Simulation summary

ZrTi3Sb2 (P-3m1) was studied in DFT-r2SCAN, where its net moment equals 0.0 μB per atom. δ-CsPbI3 (Pnma) was studied in r2SCAN+rVV10, where its net moment equals 0.0 μB per atom. BiSBr (Pnma, no. 62) was studied in DFT-r2SCAN, where its net moment equals 0.0 μB per atom. Hf5OsSb2 (I4/mcm, no. 140) was studied in DFT-PBE, where its net moment equals 0.0 μB per atom. Within DFT-r2SCAN, Zr4PbBi (I4mm, no. 107) is found to have a net moment of 0.0 μB per atom. Within r2SCAN+U+rVV10, Cs2CrCl4 (Cmce, no. 64) (remark: the magnetic order is undecided) is found to have a net moment of 0.6 μB per atom. Within r2SCAN+rVV10, CsMn2PO (I4mm, no. 107) is found to have a net moment of 0.0 μB per atom. Within r2SCAN+rVV10, Rb2ZrO3 (C2/m, no. 12) is found to have a net moment of 0.0 μB per atom. Within DFT-r2SCAN, ScZrTaB6 (Amm2) is found to have a net moment of 0.0 μB per atom. Within DFT-r2SCAN, Tl3Mn3O3(BO3)2 (P321, no. 150) is found to have a net moment of 0.2 μB per atom. Within r2SCAN+rVV10, BaH3BO4 (R3, no. 146) is found to have a net moment of 0.0 μB per atom. Within DFT-r2SCAN, Sc2Ni6B (Fm-3m, no. 225) is found to have a net moment of 0.1 μB per atom. Within DFT-r2SCAN, BaMo2Ge2 (I4/mmm, no. 139) is found to have a net moment of 0.0 μB per atom. BaMgBi2 (Imm2, no. 44) was studied in DFT-r2SCAN, where its net moment equals 0.0 μB per atom. Within DFT-PBE, U3TiSb5 (P63/mcm, no. 193) is found to have a net moment of 0.9 μB per atom. ThNCl (P4/nmm, no. 129) was studied in DFT-HSE06, where its net moment equals 0.0 μB per atom. MnSb2F12 (P-1, no. 2) was studied in r2SCAN+rVV10, where its net moment equals 0.0 μB per atom. Within DFT-r2SCAN, RhAsS (Pca21, no. 29) is found to have a net moment of 0.0 μB per atom. Cr2MoO6 (P42/mnm) was studied in r2SCAN+U+rVV10, where its net moment equals 0.0 μB per atom. Within DFT-PBE, elpasolite K2NaAlF6 is found to have a net moment of 0.0 μB per atom. ThTc2O6 (R32) was studied in DFT-r2SCAN, where its net moment equals 0.0 μB per atom. Within DFT-r2SCAN, Sr2YbNbO6 (P21/c, no. 14) is found to have a net moment of 0.0 μB per atom. Within DFT-r2SCAN, Mn3PdB4 (Pm) is found to have a net moment of 0.0 μB per atom. Within DFT-r2SCAN, Tm2Au (Pnma) (remark: 4f moments left out) is found to have a net moment of 0.0 μB per atom. Within DFT-r2SCAN, TaV3B8 (P6/mmm, no. 191) is found to have a net moment of 0.0 μB per atom. UPtGe (R3m) was studied in DFT-r2SCAN (remark: the magnetic order is undecided), where its net moment equals 0.7 μB per atom. Within DFT-HSE06, In2NF3 (I-42d) is found to have a net moment of 0.0 μB per atom. TbCuS2 (P21/c, no. 14) was studied in DFT-r2SCAN (remark: 4f moments left out), where its net moment equals 0.0 μB per atom. CrOF (P42/mmc, no. 131) was studied in r2SCAN+rVV10, where its net moment equals 0.0 μB per atom. Ba4Mn3O9 (Imm2, no. 44) was studied in DFT-r2SCAN, where its net moment equals 0.0 μB per atom. Na6ZnSn2 (C2/m, no. 12) was studied in DFT-r2SCAN, where its net moment equals 0.0 μB per atom. BaMgSiS4 (I-4, no. 82) was studied in r2SCAN+rVV10, where its net moment equals 0.0 μB per atom.